MACE-MPA-0+D3(BJ) (machine-learned potential) predicts that wurtzite BeS has a volume of 14.3 Å³/atom.